Formula; Symmetry; Case; Functional; Result; observed
Rb2LuAgI6; #225; -; DFT-PBEsol; "calculated density 4.983 g/cm^3; mean NN distance 3.174 angstrom; a-axis lattice constant 11.74 angstrom; Rb-site bond length averaged over the 12 nearest neighbours 4.152 angstrom"; -
carbon (C); #166; started as R-3m (form 1); rev-vdW-DF2; "calculated density 2.213 g/cm^3; mean NN distance 1.423 angstrom; a-axis lattice constant 2.465 angstrom; length of lattice vector c 20.54 angstrom; shortest distance between carbon and a neighbouring atom 1.423 angstrom"; C (lonsdaleite (hexagonal diamond), P63/mmc): density 3.51 g/cm³ (calculated density)
Mn2OSe; #166; -; DFT-PBEsol; "calculated density 6.423 g/cm^3; mean NN distance 2.287 angstrom; a-axis lattice constant 3.301 angstrom; length of lattice vector c 16.84 angstrom; Mn-site bond length averaged over the 3 nearest neighbours 2.193 angstrom"; -
Bi2TiAlO6; #123; -; DFT-PBE; "calculated density 8.301 g/cm^3; mean NN distance 2.074 angstrom; a-axis lattice constant 3.899 angstrom; length of lattice vector c 7.749 angstrom; Ti-site bond length averaged over the 6 nearest neighbours 1.963 angstrom"; -